{"formula": "uncovered (111) face of copper", "case": "surface Cu atom (bonded to H and 9 Cu, and to B of the adsorbate; 0.1 Å above the adsorbate-free surface's top heavy atom) beside the adsorbed product of the step BH3 → BH2* + H*, coverage 1.14 per nm²", "xc": "RPBE ΔSCF on r2SCAN+rVV10 geometries", "remark": "its lab check passed, but had no case like this; the product may have lower forms", "Cu 2p3/2 core-level binding energy relative to E_F (calibrated against one experimental peak) [eV]": 933.02, "Cu 2p3/2 binding energy shift relative to the substrate peak [eV]": 0.21}
{"formula": "bare Cu2O(111)", "case": "surface Cu atom (bonded to 2 O; 0.9 Å below the adsorbate-free surface's top heavy atom; one of 2 alike) beside reacted trisilylamine (split into H8NSi3 (on Cu and O) and H (on Cu)), coverage 0.81 per nm²", "xc": "HSE06 ΔSCF on r2SCAN+rVV10 geometries", "remark": "its lab check passed, but had no case like this; another termination may be more stable; the surface is metastable, as it has a lower form; its calibration, in a metal, may not carry over; other products may be lower; less sure for a transition metal in a compound", "Cu 2p3/2 binding energy (referenced to the vacuum level of the adsorbate-free surface, calibrated to one measured line) [eV]": 937.72}